DFT results

## K2TlNbO4 in I-42m
evGW@r2SCAN results
theoretical energy band gap: 5.90 eV

## TiSiC2 in #186
DFT (LDA) results
theoretical energy band gap: 0.94 eV

## SrS4 in #15
SevenNet-l3i5 (machine-learned potential) results
V/N: 23.1 Å^3/atom

## Ni4AgSn in #12
SevenNet-0 (machine-learned potential) results
minimum optical phonon frequency ω_min at the Γ point (imaginary modes negative): 70.60 cm⁻¹